DFT results

| Compound | Case | Method | Remark | Energy of segregation from the same kind of site in bulk CoSi2 to the most stable site (negative if bound) [eV] |
|---|---|---|---|---|
| Al on the Co site at the Σ11 (113)[1-10] symmetric tilt grain boundary of fluorite-structured CoSi2 | 1.07 solutes per nm² of boundary | DFT-PBEsol | not checked against measurements | -0.92 |